Mg₂Pt₂Zn₃ (C2/m, No. 12) / r2SCAN meta-GGA / DOS at EF 0.34 per eV per atom
C₂H₅Cl (P2₁/c, No. 14) / r2SCAN+rVV10 / VB1–VB2 splitting 0.00 eV
Ca₃Li₄N₆Sn₂ (C2/m, No. 12) / r2SCAN+SOC / magnitude of the valence-band spin splitting 0.00 meV / spin-splitting coefficient αVB 0.00 eV Å / spin-orbit-induced spin splitting in the conduction band 0.00 meV / CB spin-splitting coefficient α 0.00 eV Å
AsCo₂P (Pmn2₁, No. 31) / r2SCAN meta-GGA / Co 3d partial density of states at the Fermi level per eV per Co atom 0.42 / As 4s partial density of states at the Fermi level per eV per As atom 0.038 / As 4p partial density of states at the Fermi level per eV per As atom 0.17 / P 3p partial density of states at the Fermi level per eV per P atom 0.15
Mn4Co3 (R-3) / r2SCAN meta-GGA / electric field gradient Vzz at Co 2.38 ×10²¹ V/m² / Co quadrupolar asymmetry parameter ηQ 0.52 / size of the Co NMR quadrupolar coupling CQ 24.2 MHz / highest zero-field quadrupole resonance frequency of the Co nuclei 5.03 MHz
MgAlSi (Pnma) / r2SCAN meta-GGA / plasma frequency 5.69 eV / Fermi velocity vF (rms) 9.33 ×10⁵ m/s / ρ0 × λ 14.9 ×10⁻¹⁶ Ω m² / minimum plasma frequency 3.34 eV / maximum plasma frequency 6.96 eV / ρλ product along the best axis 10.0 ×10⁻¹⁶ Ω m²
Cr₂Se₉ (C2/c, No. 15) / r2SCAN+rVV10 / Se–Se nearest-neighbor distance 2.31 angstrom / dNN(Cr–Se) 2.46 angstrom
BaSrCu2As4 (Amm2) / r2SCAN meta-GGA / reflectance at 450 nm 34 % / reflectance at 550 nm 39 % / reflectance at 633 nm 45 % / reflectance at 650 nm 47 %
WFeSi (Pnma) / r2SCAN meta-GGA / E_form -0.17 eV atom⁻¹
AgCl₄KZn (P2₁/m, No. 11) / r2SCAN+rVV10 / hole effective mass along the b axis 3.6 mₑ / mh* (12° from c) 35 mₑ
YScNiCu (F-43m) / r2SCAN meta-GGA / plasma frequency 5.30 eV / Fermi velocity vF (rms) 5.19 ×10⁵ m/s / ρ0 × λ 9.41 ×10⁻¹⁶ Ω m²
Cu₁₄GaMg (Amm2, No. 38) / r2SCAN meta-GGA / average Bader volume of Mg 5.0 Å3 / average Bader volume of Cu 12.3 Å3 / average Bader volume of Ga 14.4 Å3
KSbSr (P4/nmm, No. 129) / HSE06 hybrid DFT / computed direct gap Eg^dir 1.90 eV / computed band-gap energy (incl. SOC) 1.75 eV / computed smallest direct gap including spin–orbit coupling (SOC) 1.77 eV
Ag₂BaF₈ (I4̄, No. 82) / r2SCAN meta-GGA / K0 28 GPa
CsF₅K₂Mg (Immm, No. 71) / r2SCAN+SOC / r2SCAN-calculated gap including spin-orbit effects 6.93 eV
Au₂Ba₂Sb (C2/m, No. 12) / HSE06 hybrid DFT / computed band-gap energy (incl. SOC) 0.00 eV